When Zn-site Fe (Fe_Zn) in GaInO₄Zn (R3m, No. 160) (ordered structure, charge state +1, 5 unpaired electrons, free-carrier scattering neglected, defect concentration 1 × 10²⁰ cm⁻³) is calculated with HSE06 (partly with r²SCAN force constants) + T-matrix and Boltzmann transport (remark: the same calculation in r2SCAN missed its lab check on dopants that give free carriers; the defect's scattering is probably a little low; leaves out scattering by the defect's spin or reorientation; the real, disordered material conducts heat much less well), the average phonon-defect relaxation rate 1/τ at 0.5 THz, force-constant change only is 0.0030 ns⁻¹, the average phonon-defect relaxation rate 1/τ at 1 THz, force-constant change only is 0.045 ns⁻¹, the average phonon-defect relaxation rate 1/τ at 1.5 THz, force-constant change only is 0.27 ns⁻¹, the average phonon-defect relaxation rate 1/τ at 2 THz, force-constant change only is 1.3 ns⁻¹, the average phonon-defect relaxation rate 1/τ at 3 THz, force-constant change only is 15 ns⁻¹ and the average phonon-defect relaxation rate 1/τ at 4 THz, force-constant change only is 12 ns⁻¹.
When the (010) 180° domain wall in orthorhombic Pca21 Hf₀.₅Zr₀.₅O₂ (with the tetragonal pattern kept and the polar layers in register, cations ordered in planes that alternate along c) is calculated with DFT (r2SCAN) (remark: not checked against measurements), the domain wall energy density is 337.5 mJ/m², the energy barrier for rigid translation of the entire wall by one step, O crossing the cation plane is 542.2 mJ/m² and the polarization step across the DW, with oxygen crossing the cation plane is 137.3 μC cm⁻².
When interstitial C next to interstitial C in 4H-SiC (P63mc) (4H polytype, charge +2, Cs symmetry, local vibrational mode: the 3rd highest of 4) is calculated with DFT (r2SCAN), the squared amplitude of the mode's normalized mass-weighted eigenvector on one C atom 1.41 Å from the defect's C is 0.31, the squared amplitude of the mode's normalized mass-weighted eigenvector on one C atom 1.36 Å from the defect's C is 0.30, the mode kinetic energy fraction on the second of the defect's two C atoms is 0.25, the kinetic energy distribution (KED) fraction for one of the two C atoms in the defect is 0.09 and the angle between the c axis and the displacement of the other of the two C atoms in the defect is 34 deg.
When a freestanding [111]-oriented nanowire, 0.94 nm in diameter, of W (Im-3m, No. 229) (12 atoms/cell, 300 K, I ∥ wire axis) is calculated with RPBE on rescaled r²SCAN geometries (remark: not checked against measurements), the ballistic conductance is 10.4 G₀, the area-normalized ballistic conductance is 1.14 ×10¹⁵ S/m², the conductance per unit cross section relative to bulk in the ballistic limit is 1.32 and the CRTA conductivity divided by the bulk value at identical τ is 0.736.